With HSE06, we obtain for monocalcium aluminate (CaAl2O4) (#11) a theoretical direct band gap of 6.89 eV.

Calculations on NiPd3O4 (#53) (temperature: 300) with r2SCAN+U (remark: without scattering by spins) yield a phonon thermal conductivity κph in the direction where it is highest, from the Boltzmann equation with r2SCAN+U at 300 K of 40.85 W/m·K, an orientation-averaged κph at 300 K with all elements monoisotopic (Boltzmann transport, r2SCAN with a Hubbard U correction) of 38.44 W/m·K, a lattice thermal conductivity along the a axis at 300 K from the Boltzmann transport equation with r2SCAN+U of 40.85 W/m·K, a r2SCAN+U phonon thermal conductivity in the b direction at 300 K from the Boltzmann transport equation of 30.76 W/m·K and a r²SCAN+U Boltzmann transport lattice thermal conductivity κ_lat along [001] at 300 K of 35.42 W/m·K.

With r2SCAN, we obtain for TiRe3Ru2B9 (P-62m) a mean atomic volume of 9.7 Å³ per atom.

Calculations on WBO4 (#38) with r2SCAN+U yield a theoretical bandgap of 1.60 eV.

Calculations on Tl2Ag2TeS (#11) with r2SCAN yield an elastic shear modulus of 11 GPa and a Young's modulus of 30 GPa.

Calculations on Li2BeGeS4 (#7) with r2SCAN yield an elastic shear modulus of 27 GPa and a Young's modulus of 69 GPa.

Calculations on a Sr4Ge3N2(10-2) slab (#11) with r2SCAN+rVV10 yield a surface energy of 0.92 J/m^2.

With r2SCAN, we obtain for K2SiN2 (#122) a formation energy from the elements of -0.51 eV atom⁻¹.

With r2SCAN, we obtain for HgCdTe2 (#156) a mean atomic volume of 35.3 Å³ per atom.

Calculations on Fe6GeTe4Se4 (#21) with r2SCAN yield a mean atomic volume of 25.7 Å³ per atom.

With r2SCAN, we obtain for GaAlP2 (I-42d) a mean atomic volume of 20.4 Å³ per atom.

Calculations on B6C (#63) with r2SCAN yield a formation energy from the elements of -0.05 eV atom⁻¹.

With r2SCAN+rVV10, we obtain for Rb2NaIn3Te6 (#69) a formation energy from the elements of -0.83 eV atom⁻¹.

With r2SCAN, we obtain for WFe2B3 (Cmcm) a formation energy from the elements of -0.27 eV atom⁻¹.

With r2SCAN, we obtain for BiScO4 (#13) a mean atomic volume of 12.6 Å³ per atom.

With HSE06, we obtain for CsIn(TeO3)BrCl (#2) a formation energy from the elements of -1.39 eV atom⁻¹.